Calculated properties

| Compound | System | Method | Remark | Segregation energy from an interstitial site in bulk CoSi (negative if bound) (most stable site) [eV] |
|---|---|---|---|---|
| interstitial F at the coincidence interface of B20 CoSi(001) with O-terminated α-quartz SiO2(0001) | one impurity atom per 1.54 nm², near-coincidence match of 8:7 surface cells, in-plane rotation 0°, misfit accommodated by straining SiO2 2.9% and 1.8% | DFT-r2SCAN | not checked against measurements; an idealized interface, with no sites tried inside the SiO2; the partner has distorted; may not be fully relaxed; the host has moments that may be an artifact; the interface was relaxed in a higher electronic state | -6.18 |